Computed values

rhombohedral TiMgO$_3$ (space group R3m, rhombohedral) by PBE -> directional harmonic mean hole mass ⟨1/m$_h$*⟩⁻¹ 1.524 m0
SnSSe (space group P-3m1), +1.5% biaxial strain in the (0001) plane by PBE+D3(BJ) (remark: doubtful) -> directional harmonic mean hole mass ⟨1/m$_h$*⟩⁻¹ 0.613 m0